Computed values

According to HSE06 hybrid DFT, monoclinic C$_2$Ca-II has a calculated electronic band gap of 3.20 eV.